## a-In–Ga–Zn–O with cation ratio In:Ga:Zn = 2:1:2, Zn atom (bonded to 4 O; 3.69 Å from the defect) at interstitial H (charge -1; as H on metal; nearest metals In at 1.9 Å, In at 2.0 Å, Zn at 3.1 Å, Zn at 3.3 Å and Zn at 3.5 Å)
HSE06 on r2SCAN geometries results
remark: such values missed their lab check; a learned potential made the glass; usually not the lowest form at this charge; includes a lasting rearrangement of the glass
⁶⁷Zn quadrupolar coupling constant C_Q: 35.0 MHz